{"formula": "AcPt2Si2", "sg": "C2/m", "case": "(0 1 0) facet", "xc": "DFT (r2SCAN)", "work function [eV]": 3.88}
{"formula": "FeB-type YPt", "sg": "Pnma", "case": "(110) surface", "xc": "r²SCAN+rVV10", "work function [eV]": 3.43}
{"formula": "Pd4InSb3", "sg": "Imm2", "case": "(100) surface", "xc": "r²SCAN+rVV10", "work function [eV]": 4.69}
{"formula": "WMnB", "sg": "Pnma", "case": "(1 0 0) facet", "xc": "DFT (r2SCAN)", "work function [eV]": 4.90}
{"formula": "Hf2Au", "sg": "I4/mmm", "case": "(1 0 3) facet", "xc": "r²SCAN+rVV10", "work function [eV]": 4.22}
{"formula": "LaMgPd2", "sg": "Fm-3m", "case": "(1 1 1) facet", "xc": "DFT (r2SCAN)", "work function [eV]": 3.62}
{"formula": "MgIrPt2", "sg": "P4/mmm", "case": "(1 1 1) facet", "xc": "DFT (r2SCAN)", "work function [eV]": 4.74}
{"formula": "NiSe2", "sg": "Fd-3m", "case": "(1 1 0) facet, spin-unpolarized", "xc": "r²SCAN+rVV10", "work function [eV]": 5.05}
{"formula": "Ba5NiPd3Cu", "sg": "Cmc21", "case": "(0 1 0) facet, spin-unpolarized", "xc": "DFT (r2SCAN)", "work function [eV]": 1.96}
{"formula": "BaLaAu2", "sg": "Fm-3m", "case": "(2 1 1) facet", "xc": "DFT (PBE)", "work function [eV]": 2.69}
{"formula": "La2Ru2Al", "sg": "Immm", "case": "(112) surface", "xc": "DFT (r2SCAN)", "work function [eV]": 3.10}
{"formula": "Pt5GaP", "sg": "P4/mmm", "case": "(1 1 2) facet", "xc": "DFT (r2SCAN)", "work function [eV]": 5.32}
{"formula": "B2 OsSi", "case": "(1 1 0) facet", "xc": "DFT (PBE)", "work function [eV]": 5.04}
{"formula": "YScNi2", "sg": "Fm-3m", "case": "(211) surface, no spin", "xc": "DFT (PBE)", "work function [eV]": 3.18}
{"formula": "HfZr2", "sg": "P6/mmm", "case": "(20-21) facet", "xc": "DFT (r2SCAN)", "work function [eV]": 3.19}
{"formula": "LaIrAl", "sg": "Pnma", "case": "(1 0 1) facet", "xc": "DFT (r2SCAN)", "work function [eV]": 2.75}
{"formula": "ZrGeTe", "sg": "Cmcm", "case": "(010) surface", "xc": "DFT (PBE)", "work function [eV]": 4.65}
{"formula": "YNi", "sg": "Pm-3m", "case": "(1 1 0) facet, spin-unpolarized", "xc": "DFT (PBE)", "work function [eV]": 3.15}
{"formula": "AlTaN2", "sg": "P63/mmc", "case": "(10-12) facet", "xc": "DFT (r2SCAN)", "work function [eV]": 4.49}
{"formula": "Y2RuGa", "sg": "P4/mmm", "case": "(102) surface", "xc": "r²SCAN+rVV10", "work function [eV]": 3.37}
{"formula": "Ba2La5Cu12", "sg": "P6/mmm", "case": "(0001) facet", "xc": "DFT (r2SCAN)", "work function [eV]": 2.61}
{"formula": "B2 TiOs", "sg": "Pm-3m", "case": "(1 0 0) facet", "xc": "DFT (PBE)", "work function [eV]": 3.43}
{"formula": "LaIr2", "sg": "Fd-3m", "case": "(111) surface", "xc": "DFT (PBE)", "work function [eV]": 2.83}
{"formula": "YTi2Si", "sg": "Cmcm", "case": "(0 1 0) facet", "xc": "DFT (r2SCAN)", "work function [eV]": 2.63}
{"formula": "La2Th3N5", "sg": "I4/mmm", "case": "(0 0 1) facet", "xc": "r²SCAN+rVV10", "work function [eV]": 2.36}
{"formula": "YIr3B2", "sg": "C2/m", "case": "(1 0 -1) facet", "xc": "DFT (r2SCAN)", "work function [eV]": 4.13}
{"formula": "ThCoSi3", "sg": "I4mm", "case": "(1 0 0) facet, spin-unpolarized", "xc": "r²SCAN+rVV10", "work function [eV]": 3.96}
{"formula": "half-Heusler ZrPdPb", "sg": "F-43m", "case": "(1 1 0) facet", "xc": "r²SCAN+rVV10", "work function [eV]": 4.16}
{"formula": "Ta2N", "sg": "P-31m", "case": "(2-1-12) surface", "xc": "DFT (r2SCAN)", "work function [eV]": 3.74}
{"formula": "LaIr2B2", "sg": "Fddd", "case": "(0 1 1) facet", "xc": "DFT (PBE)", "work function [eV]": 2.73}
{"formula": "NbP2", "sg": "Cmc21", "case": "(0 1 0) facet", "xc": "DFT (r2SCAN)", "work function [eV]": 5.39}
{"formula": "La4Sn", "sg": "I4/m", "case": "(121) surface", "xc": "r²SCAN+rVV10", "work function [eV]": 3.22}